{"compound": "a-InGaZnO4", "system": "Zn atom (bonded to 6 O; 3.73 Å from the defect) at interstitial H (charge -1; as a hydroxyl; nearest metals Zn at 2.3 Å, Ga at 2.3 Å, In at 2.6 Å, Ga at 2.7 Å and Ga at 3.2 Å)", "method": "r²SCAN", "remark": "such values missed their lab check; a learned potential made the glass; it may ionize in a larger cell; metals trap two of the electrons, and in HSE06 such forms are almost never as stable as charge +1; includes a lasting rearrangement of the glass", "QCC C_Q for Zn-67 [MHz]": -20.3, "EFG asymmetry parameter η": 0.26}